First-principles data

the reaction SiHSiH* → 2 SiH* on Ru(10-15) was studied in harmonic transition-state theory on rev-vdW-DF2 (remark: this method missed its lab check on barriers; an adsorbate has partly split), where its log10(k_1/s⁻¹), forward step, T = 200 °C equals 4.3, its log10(k_1/s⁻¹), forward step, T = 300 °C equals 5.8 and its log10(k_1/s⁻¹), forward step, T = 400 °C equals 6.9. Within harmonic transition-state theory on optB88-vdW//rev-vdW-DF2, the reaction (EtCp)* → cyclo[C(CHCH3)CHCHCHCH]* + H* on Ru/Si-terminated CsCl-type RuSi(110) (remark: the same calculation in rev-vdW-DF2 missed its lab check on barriers) is found to have a log10(k_1/s⁻¹), forward step, T = 200 °C of 8.9, a log10(k_1/s⁻¹), forward step, T = 300 °C of 9.7, a log10(k_1/s⁻¹), forward step, T = 400 °C of 10.3 and a log10 of the backward rate constant in site⁻¹ s⁻¹ at 300 °C and unit coverages of 10.3. Within harmonic transition-state theory on optB88-vdW//rev-vdW-DF2, the step in which adsorbed CH3C(CH2)CH3 and adsorbed O react to give adsorbed CH3C(CH2)CH2 and adsorbed OH on Mo(110) (remark: the same calculation in rev-vdW-DF2 missed its lab check on barriers) is found to have a lg(k_f/s⁻¹) at 200 °C, site-normalised, unit coverages of -0.1, a lg(k_f/s⁻¹) at 300 °C, site-normalised, unit coverages of 2.2, a lg(k_f/s⁻¹) at 400 °C, site-normalised, unit coverages of 3.8 and a log10 of the backward rate constant in site⁻¹ s⁻¹ at 300 °C and unit coverages of 5.1. Within harmonic transition-state theory on RPBE//rev-vdW-DF2, the loss of one H atom from adsorbed (CH3)2NNH2 to the Ir(111) surface, leaving CH3N(CH2)NH2* and H*, at a fluorine precoverage of 11.6 atoms per nm² (supercell area of 1.03 nm²) (remark: may be too fast, as any rise to the separated fragments isn't counted) is found to have a log10(k_1/s⁻¹), forward step, T = 200 °C of 8.6, a log10(k_1/s⁻¹), forward step, T = 300 °C of 9.3 and a log10(k_1/s⁻¹), forward step, T = 400 °C of 9.8. the reaction NH2* → NH* + H* on Si-terminated tetragonal MoSi2(112) precovered with 9.7 N per nm² (1.24 nm² cell) was studied in harmonic transition-state theory on optB88-vdW//rev-vdW-DF2 (remark: the same calculation in rev-vdW-DF2 missed its lab check on clean surfaces' barriers; the surface itself rearranges; the layer has a lower arrangement that the search missed; the barrier may be too high, as the path starts above the reactants' lowest state; may include a further rebuilding of the surface; the barrier may be too low, as DFT didn't follow the whole path), where its log10(k_1/s⁻¹), forward step, T = 200 °C equals -7.7, its log10(k_1/s⁻¹), forward step, T = 300 °C equals -4.3 and its log10(k_1/s⁻¹), forward step, T = 400 °C equals -1.8. Within harmonic transition-state theory on RPBE//rev-vdW-DF2, the reaction Rh(Me-amd)* → Rh(CH3NC(CH3)NCH2)* + H* on Rh(111) (Me-amd: N,N'-dimethylacetamidinate) is found to have a log10(k_1/s⁻¹), forward step, T = 200 °C of 5.3, a log10(k_1/s⁻¹), forward step, T = 300 °C of 6.6, a log10(k_1/s⁻¹), forward step, T = 400 °C of 7.5 and a log10 of the backward rate constant in site⁻¹ s⁻¹ at 300 °C and unit coverages of 5.6. the reaction Ta(NH)Cl3* → Ta(NH)Cl2* + Cl* on N-terminated ε-TaN(10-11) was studied in harmonic transition-state theory on RPBE//rev-vdW-DF2 (remark: no saddle, as the path falls straight to the products), where its log10(k_1/s⁻¹), forward step, T = 200 °C equals 11.1, its log10(k_1/s⁻¹), forward step, T = 300 °C equals 11.4, its log10(k_1/s⁻¹), forward step, T = 400 °C equals 11.6 and its log10 of the backward rate constant in site⁻¹ s⁻¹ at 300 °C and unit coverages equals 3.4. Within harmonic transition-state theory on r2SCAN+rVV10//rev-vdW-DF2, the CH3NC(CH3)NCH2* fragmentation step giving CH3CNCH2* + CH3N* on a NiSi(111) slab with an Ni/Si mixed termination (remark: the same calculation in rev-vdW-DF2 missed its lab check on barriers; the surface itself rearranges) is found to have a log10(k_1/s⁻¹), forward step, T = 200 °C of 2.6, a log10(k_1/s⁻¹), forward step, T = 300 °C of 4.3, a log10(k_1/s⁻¹), forward step, T = 400 °C of 5.6, a log10 of the backward rate constant in site⁻¹ s⁻¹ at 300 °C and unit coverages of 0.4 and a common logarithm of the reaction probability per molecule striking the surface from the gas at 300 °C of 0.0. Within harmonic transition-state theory on RPBE//rev-vdW-DF2, splitting of chemisorbed AlHBr into adsorbed AlBr and a hydrogen adatom on Al-terminated Al3Ta(110) is found to have a log10(k_1/s⁻¹), forward step, T = 200 °C of 6.1, a log10(k_1/s⁻¹), forward step, T = 300 °C of 7.4 and a log10(k_1/s⁻¹), forward step, T = 400 °C of 8.3. Within harmonic transition-state theory on rev-vdW-DF2, dissociation of adsorbed CH3CHCH2N(CH3)CH3 into CH3N(CH3)CH2CHCH2* and H* on Al-terminated θ-CuAl2(001) (remark: this method missed its lab check on barriers) is found to have a log10(k_1/s⁻¹), forward step, T = 200 °C of -1.3, a log10(k_1/s⁻¹), forward step, T = 300 °C of 1.2, a log10(k_1/s⁻¹), forward step, T = 400 °C of 3.0 and a log10 of the backward rate constant in site⁻¹ s⁻¹ at 300 °C and unit coverages of 4.1. PH3* → PH2* + H* on Co/Si-terminated CoSi(100) was studied in harmonic transition-state theory on r2SCAN+rVV10//rev-vdW-DF2 (remark: the same calculation in rev-vdW-DF2 missed its lab check on barriers; the saddle is mainly another motion than the bond's breaking; the slab's lower magnetic state isn't used), where its log10(k_1/s⁻¹), forward step, T = 200 °C equals 3.5, its log10(k_1/s⁻¹), forward step, T = 300 °C equals 5.1, its log10(k_1/s⁻¹), forward step, T = 400 °C equals 6.2, its log10 of the backward rate constant in site⁻¹ s⁻¹ at 300 °C and unit coverages equals 6.5 and its common logarithm of the reaction probability per molecule striking the surface from the gas at 300 °C equals 0.0. the reaction HI* + F* → HF* + I* on W(110) was studied in harmonic transition-state theory on RPBE//rev-vdW-DF2, where its lg(k_f/s⁻¹) at 200 °C, site-normalised, unit coverages equals 11.2, its lg(k_f/s⁻¹) at 300 °C, site-normalised, unit coverages equals 11.5, its lg(k_f/s⁻¹) at 400 °C, site-normalised, unit coverages equals 11.7 and its log10 of the backward rate constant in site⁻¹ s⁻¹ at 300 °C and unit coverages equals 3.5. the reaction cyclo[CH2CH2CHCHCH]* → CpH* + H* on Si-terminated C54-TiSi2(111) was studied in harmonic transition-state theory on optB88-vdW//rev-vdW-DF2 (remark: the same calculation in rev-vdW-DF2 missed its lab check on barriers), where its log10(k_1/s⁻¹), forward step, T = 200 °C equals 6.2, its log10(k_1/s⁻¹), forward step, T = 300 °C equals 7.4, its log10(k_1/s⁻¹), forward step, T = 400 °C equals 8.2 and its log10 of the backward rate constant in site⁻¹ s⁻¹ at 300 °C and unit coverages equals 9.2. the elementary step AlCl3* → AlCl2* + Cl* on the Al-terminated (110) surface of γ-TiAl was studied in harmonic transition-state theory on r2SCAN+rVV10//rev-vdW-DF2 (remark: the same calculation in rev-vdW-DF2 missed its lab check on barriers; the slab's lower magnetic state isn't used), where its log10(k_1/s⁻¹), forward step, T = 200 °C equals 9.9, its log10(k_1/s⁻¹), forward step, T = 300 °C equals 10.4, its log10(k_1/s⁻¹), forward step, T = 400 °C equals 10.8, its log10 of the backward rate constant in site⁻¹ s⁻¹ at 300 °C and unit coverages equals 11.7 and its common logarithm of the reaction probability per molecule striking the surface from the gas at 300 °C equals 0.0. Within harmonic transition-state theory on optB88-vdW//rev-vdW-DF2, adsorbed H2O + adsorbed Cl → adsorbed HCl + adsorbed OH on Al-terminated Al3Ti(110) (remark: the same calculation in rev-vdW-DF2 missed its lab check on barriers; a lower minimum lies just before the saddle) is found to have a lg(k_f/s⁻¹) at 200 °C, site-normalised, unit coverages of 7.7, a lg(k_f/s⁻¹) at 300 °C, site-normalised, unit coverages of 8.4 and a lg(k_f/s⁻¹) at 400 °C, site-normalised, unit coverages of 8.9. Within harmonic transition-state theory on optB88-vdW//rev-vdW-DF2, H–P bond scission of PH* to H* + P* over the Al/Rh termination of RhAl(110) (remark: the same calculation in rev-vdW-DF2 missed its lab check on barriers) is found to have a log10(k_1/s⁻¹), forward step, T = 200 °C of 10.9, a log10(k_1/s⁻¹), forward step, T = 300 °C of 11.4, a log10(k_1/s⁻¹), forward step, T = 400 °C of 11.7 and a log10 of the backward rate constant in site⁻¹ s⁻¹ at 300 °C and unit coverages of 9.3.